Calculated properties

compound  symmetry  case  method  result
tetragonal HfTiMnIr  P4mm  -  DFT (LDA)  minimum optical phonon frequency ω_min at the Γ point (imaginary modes negative) 115.4 cm-1
trigonal HfTa2W3  P-3m1  -  DFT-PBEsol  minimum optical phonon frequency ω_min at the Γ point (imaginary modes negative) 109.9 cm-1; basal-plane resistivity due to electron-phonon scattering at room temperature 15.47 micro-ohm cm; ρ_c (phonon-limited, 300 K) 17.85 micro-ohm cm; electron-phonon coupling parameter 0.628; average distance an electron travels between collisions at room temperature 5.037 nm
ScTaO4  I-4m2  -  DFT-PBEsol  minimum optical phonon frequency ω_min at the Γ point (imaginary modes negative) 104.8 cm-1; mean high-frequency relative permittivity 4.757; direction-averaged lattice contribution to the thermal conductivity at room temperature 11.84 W/(m·K); κ_L perpendicular to c at room temperature 15.55 W/(m·K); lattice thermal conductivity in the c direction at room temperature 4.424 W/(m·K); lattice thermal conductivity (κ_xx + κ_yy + κ_zz)/3 at room temperature with one isotope per element 11.84 W/(m·K)
orthorhombic Cd2SnO4  -  +0.75% uniaxial strain along [001]  DFT-PBEsol  minimum optical phonon frequency ω_min at the Γ point (imaginary modes negative) 74.38 cm-1; direction-averaged lattice contribution to the thermal conductivity at room temperature 5.826 W/(m·K); lattice thermal conductivity (κ_xx + κ_yy + κ_zz)/3 at room temperature with one isotope per element 5.877 W/(m·K)
GaAl3BAs5  R3m  -1.5% biaxial strain in the (0001) plane  DFT-PBEsol  minimum optical phonon frequency ω_min at the Γ point (imaginary modes negative) 46.74 cm-1
Heusler MnRh2Al  -  -  DFT (r2SCAN)  minimum optical phonon frequency ω_min at the Γ point (imaginary modes negative) 198.2 cm-1
CsIn3Br4  Cmmm  -  DFT (r2SCAN)  minimum optical phonon frequency ω_min at the Γ point (imaginary modes negative) -54.45 cm-1; mean high-frequency relative permittivity 4.397; static refractive index n(0) averaged over directions 2.097
orthorhombic Sn4Se2STe  Cmmm  on the lattice of Pb4Se2STe  DFT (r2SCAN)  minimum optical phonon frequency ω_min at the Γ point (imaginary modes negative) -96.56 cm-1
tetragonal Zr2AuAs4  P-4m2  -  DFT-PBEsol  minimum optical phonon frequency ω_min at the Γ point (imaginary modes negative) 55.52 cm-1
trigonal Sn2S2SeTe  P3m1  -  r²SCAN+rVV10  minimum optical phonon frequency ω_min at the Γ point (imaginary modes negative) 22.43 cm-1
cubic ScCo2In  Fm-3m  -  DFT-PBEsol  minimum optical phonon frequency ω_min at the Γ point (imaginary modes negative) 193.8 cm-1
Cu3Si2  R-3m  -  hybrid DFT (HSE06)  minimum optical phonon frequency ω_min at the Γ point (imaginary modes negative) 79.72 cm-1